Calculations on Cl6 Mo2 Na1 O2 (C2/m, No. 12) with r²SCAN+U+rVV10 yield a quadrupole coupling size (Mo) of 9.18 MHz, a highest NQR line (Mo) of 2.70 MHz, a field gradient Vzz (O) of -1.18 ×10²¹ V/m², a field gradient's asymmetry (O) of 0.21, a quadrupole coupling size (O) of 0.731 MHz and a highest NQR line (O) of 0.217 MHz.
Calculations on NaMnCl4 (sodium manganese chloride) (C2/c, No. 15) with r²SCAN+U+rVV10 yield a quadrupole coupling size (Mn) of 10.5 MHz and a highest NQR line (Mn) of 2.85 MHz.
Calculations on As1 Mo1 O6 Sr1 (P312, No. 149) with r²SCAN+U yield a quadrupole coupling size (Mo) of 6.87 MHz, a highest NQR line (Mo) of 2.06 MHz, a field gradient Vzz (As) of 0.30 ×10²¹ V/m², a field gradient's asymmetry (As) of 0.48, a quadrupole coupling size (As) of 2.22 MHz and a highest NQR line (As) of 1.15 MHz.
With r²SCAN+U, we obtain for Ca2BiMnO6 (calcium bismuth manganese oxide) (P21/m, No. 11) a quadrupole coupling size (Mn) of 19.8 MHz and a highest NQR line (Mn) of 5.63 MHz.